RbCdRhCl6 (space group P312)
functional: r²SCAN+rVV10 shifted to the HSE06 gap
ordinary refractive index at 589 nm: 1.86
n_c(589 nm): 1.82

Sr2Zn7F18 (space group #2)
functional: r²SCAN shifted to the HSE06 gap
n (λ = 589 nm, E at 35° to b): 1.51
refractive index at 589 nm in a direction 62° from the a axis: 1.51
refractive index at 589 nm in a direction 36° from the a axis: 1.52

TlFe(PO4)2 (space group C2/m)
functional: r²SCAN+U shifted to the HSE06 gap
b-axis refractive index at 589 nm: 1.86
principal refractive index at 589 nm (axis nearly normal to the ab plane): 1.93
refractive index at 589 nm in a direction 8° from the a axis: 2.02

Rb2YAcSe4 (space group P2/m)
functional: r²SCAN+rVV10 shifted to the HSE06 gap
refractive index n for 589 nm light polarised normal to (001): 2.24
b-axis refractive index at 589 nm: 2.37
real part of the refractive index for E ∥ a at 589 nm: 2.38

Rb2AgNp3O12 (space group #166)
functional: r²SCAN shifted to the HSE06 gap + spin-orbit coupling
ordinary refractive index at 589 nm: 2.45
n_c(589 nm): 2.30

V4O5F7 (space group #1)
functional: r²SCAN+U shifted to the HSE06 gap
n (λ = 589 nm, E at 40° to b): 2.00
refractive index at 589 nm in a direction 42° from the a axis: 2.11
index of refraction at 589 nm for light polarized 30° from the c-axis: 2.23

CsTl2PbBr5 (space group #71)
functional: r²SCAN+rVV10 shifted to the HSE06 gap
real part of the refractive index for E ∥ a at 589 nm: 2.17
b-axis refractive index at 589 nm: 2.13
n_c(589 nm): 2.25

AcNiIrO6 (space group #149)
functional: r²SCAN+U shifted to the HSE06 gap
ordinary refractive index at 589 nm: 3.30
n_c(589 nm): 2.60

C2H4ONF (space group #2)
functional: r²SCAN+rVV10 shifted to the HSE06 gap
index of refraction at 589 nm for light polarized 32° from the c-axis: 1.44
n (λ = 589 nm, E at 40° to b): 1.57
refractive index at 589 nm in a direction 7° from the a axis: 1.70

Cs2SiH6 (space group #164)
functional: r²SCAN shifted to the HSE06 gap
ordinary refractive index at 589 nm: 1.88
n_c(589 nm): 1.82

Ba6PtRu2O12Cl2 (space group #164)
functional: r²SCAN shifted to the HSE06 gap
ordinary refractive index at 589 nm: 2.09
n_c(589 nm): 2.13

β-BaZr(PO4)2
functional: r²SCAN shifted to the HSE06 gap
ordinary refractive index at 589 nm: 1.69
n_c(589 nm): 1.72

BiAsO4 (space group #63)
functional: r²SCAN shifted to the HSE06 gap + spin-orbit coupling
real part of the refractive index for E ∥ a at 589 nm: 2.16
b-axis refractive index at 589 nm: 2.13
n_c(589 nm): 2.09
measured: BiAsO4 (tetrarooseveltite, scheelite type, I41/a): refractive index = 2.2 (at 589 nm, mean index); BiAsO4 (β, I41/a): refractive index = 2.2 (at 589 nm, only one index listed)

AlHI (space group #2)
functional: r²SCAN+rVV10 shifted to the HSE06 gap
index of refraction at 589 nm for light polarized 38° from the c-axis: 2.12
refractive index at 589 nm in a direction 41° from the a axis: 2.33
n (λ = 589 nm, E at 20° to b): 2.46

C22H16F6N4O8S2U (space group #2)
functional: r²SCAN+rVV10 shifted to the HSE06 gap
n (λ = 589 nm, E at 40° to b): 1.58
index of refraction at 589 nm for light polarized 31° from the c-axis: 1.83
refractive index at 589 nm in a direction 32° from the a axis: 1.97

Bi3O4At (space group P4/mmm)
functional: r²SCAN shifted to the HSE06 gap + spin-orbit coupling
ordinary refractive index at 589 nm: 2.94
n_c(589 nm): 2.98

CaCuPdF6 (space group P42nm)
functional: r²SCAN shifted to the HSE06 gap
ordinary refractive index at 589 nm: 1.64
n_c(589 nm): 1.66

C16H20S2 (space group #20)
functional: r²SCAN+rVV10 shifted to the HSE06 gap
real part of the refractive index for E ∥ a at 589 nm: 1.86
b-axis refractive index at 589 nm: 1.76
n_c(589 nm): 1.85

K3Cu3Ta2Se8 (space group #15)
functional: r²SCAN+rVV10 shifted to the HSE06 gap
principal refractive index at 589 nm (axis nearly normal to the ab plane): 2.45
refractive index at 589 nm in a direction 7° from the a axis: 2.59
b-axis refractive index at 589 nm: 2.65

KBiP2Se6 (space group #4)
functional: r²SCAN+rVV10 shifted to the HSE06 gap
refractive index at 589 nm in a direction 19° from the a axis: 3.12
b-axis refractive index at 589 nm: 3.20
index of refraction at 589 nm for light polarized 20° from the c-axis: 3.21

Sc2ZrMoO8 (space group #65)
functional: r²SCAN shifted to the HSE06 gap
real part of the refractive index for E ∥ a at 589 nm: 2.49
b-axis refractive index at 589 nm: 2.22
n_c(589 nm): 2.44

Tl2UTe2Br2 (space group #2)
functional: r²SCAN+rVV10 shifted to the HSE06 gap
n (λ = 589 nm, E at 25° to b): 2.70
index of refraction at 589 nm for light polarized 51° from the c-axis: 3.16
refractive index at 589 nm in a direction 34° from the a axis: 3.57

Ca5TiSn4(BO3)10 (space group P-1)
functional: r²SCAN shifted to the HSE06 gap
n (λ = 589 nm, E at 29° to b): 1.71
refractive index n for 589 nm light polarised nearly normal to the b–c plane: 1.80
index of refraction at 589 nm for light polarized 36° from the c-axis: 1.80

Bi6O8S (space group #148)
functional: r²SCAN shifted to the HSE06 gap
ordinary refractive index at 589 nm: 2.61
n_c(589 nm): 2.64

BiCrTiO6 (space group #102)
functional: r²SCAN+U shifted to the HSE06 gap
ordinary refractive index at 589 nm: 2.53
n_c(589 nm): 2.75

C16H14N4O3S (space group P-1)
functional: r²SCAN+rVV10 shifted to the HSE06 gap
refractive index n for 589 nm light polarised nearly normal to the b–c plane: 1.60
index of refraction at 589 nm for light polarized 42° from the c-axis: 1.94
n (λ = 589 nm, E at 45° to b): 2.21

Sr2Bi2O5 (space group #46)
functional: r²SCAN shifted to the HSE06 gap + spin-orbit coupling
real part of the refractive index for E ∥ a at 589 nm: 2.44
b-axis refractive index at 589 nm: 2.49
n_c(589 nm): 2.37

BiMnO3 (space group #14)
functional: r²SCAN+U shifted to the HSE06 gap
index of refraction at 589 nm for light polarized 33° from the c-axis: 2.87
b-axis refractive index at 589 nm: 2.98
refractive index at 589 nm in a direction 54° from the a axis: 3.13

CaMn5Cl12 (space group #12)
functional: r²SCAN+U+rVV10 shifted to the HSE06 gap
refractive index n for 589 nm light polarised normal to (001): 1.79
real part of the refractive index for E ∥ a at 589 nm: 1.84
b-axis refractive index at 589 nm: 1.84

KCu2H3Se2O10 (space group C2/m)
functional: r²SCAN shifted to the HSE06 gap
index of refraction at 589 nm for light polarized 24° from the c-axis: 1.71
b-axis refractive index at 589 nm: 1.73
refractive index at 589 nm in a direction 52° from the a axis: 1.79

CsTi(C2O4)2·5H2O (space group #11)
functional: r²SCAN+U+rVV10 shifted to the HSE06 gap
refractive index at 589 nm in a direction 20° from the a axis: 1.53
index of refraction at 589 nm for light polarized 13° from the c-axis: 1.65
b-axis refractive index at 589 nm: 1.87

K2Ag2TiTe4 (space group #21)
functional: r²SCAN+rVV10 shifted to the HSE06 gap
real part of the refractive index for E ∥ a at 589 nm: 3.23
b-axis refractive index at 589 nm: 3.53
n_c(589 nm): 3.20